DFT results

[r²SCAN+U] Sr2MnGe2O7 [P-421m], (101) surface, ending in O (out of GeO2) over Sr, O, GeO (out of GeO2) and O: outward relaxation of surface O atoms relative to the slab center = 0.00 Å
[r2SCAN meta-GGA] CuMnFeS4 [P4122], (110) surface, ending in half a plane of Cu over Mn2Fe2S8: outward relaxation of surface Cu atoms relative to the slab center = -1.93 Å
[r²SCAN+rVV10] HgZnSe2 [Pna21], (100) surface, ending in HgZnSe2 over HgZnSe2: outward relaxation of surface Se atoms relative to the slab center = 0.21 Å, outward relaxation of surface Zn atoms relative to the slab center = -0.64 Å, outward relaxation of surface Hg atoms relative to the slab center = -0.58 Å
[r2SCAN meta-GGA] ZnBe2Te3(010) [Cc], ZnBeTe-terminated, with Te beneath: outward relaxation of surface Zn atoms relative to the slab center = -0.50 Å, outward relaxation of surface Be atoms relative to the slab center = -0.53 Å, outward relaxation of surface Te atoms relative to the slab center = 0.12 Å
[r2SCAN meta-GGA] TiO(SO4) [Pnma], (100) surface, ending in O over S: outward relaxation of surface O atoms relative to the slab center = 0.01 Å
[r²SCAN+rVV10] Ba3Zn2P4(100) [C2/m], P-terminated, with Zn beneath: outward relaxation of surface P atoms relative to the slab center = 0.13 Å
[r2SCAN meta-GGA] Si2ON2(010) [Cmc21], terminated by 2 N, with 2 Si beneath: outward relaxation of surface N atoms relative to the slab center = 0.02 Å
[r2SCAN meta-GGA] V5Si3(0001) [P63/mcm], terminated by half a plane of V, with V3Si3 beneath: outward relaxation of surface V atoms relative to the slab center = -0.06 Å